CHGNet 0.3.0+D3(BJ) (machine-learned potential) predicts that a (001) slab of orthorhombic Ba5P4 [Pnma, no. 62] (8.4 Å film) (remark: doubtful) has an E_surf of 0.3 J/m².

PW91 gives a (10-10) slab of hexagonal NaHg2 [P6/mmm, no. 191] (13.5 Å film) (remark: doubtful: it includes the strain energy of another functional's geometry) an E_surf of 0.4 J/m².

SevenNet-l3i5 (machine-learned potential) gives a (001) slab of monoclinic ScGaO3 [C2/m, no. 12] (5.9 Å film) an E_surf of 1.1 J/m².

r2SCAN gives a (010) slab of orthorhombic Sn2Si3CGe4 [Imm2, no. 44] (4.0 Å film) (remark: doubtful: it includes the strain energy of another functional's geometry) an E_surf of 0.9 J/m².